Calculated properties

| Crystal | Case | Theory | Remark | Result |
|---|---|---|---|---|
| non-crystalline HfO2 with 6.7 surface OH groups per square nanometer | reaction HfCl4 → HfCl3* + Cl* at a full inhibitor layer of dichlorodimethylsilane (bound by SiMe2Cl2 + H* → SiC2H6Cl* + HCl; 3.3 per nm²), less one molecule per cell,, 1.19 nm² cell | r²SCAN+rVV10 | an unconfirmed saddle; one patch of a glass that a learned potential made | d(Hf–O) of the reacting pair at the TS 2.12 Å; shorter of the two reacting Cl-Hf distances at the TS 2.54 Å; max of the two reacting Cl-Hf distances at the TS 3.31 Å |
| bare (111) face of copper | reaction HfCp(OMe)3 → Hf(C5H5)(OMe)2* + OMe* (HfCp(OMe)3 = (cyclopentadienyl)trimethoxohafnium) at a full inhibitor layer of acetic acid (bound by AcOH → C2H3O2* + ½ H2; 6.7 per nm²), less one molecule per cell,, 1.48 nm² cell | r²SCAN+rVV10 | the inhibitors move aside, over an unknown barrier | d(Hf–O) of the reacting pair at the TS 2.94 Å; d(O–Cu) of the reacting pair at the TS 2.05 Å |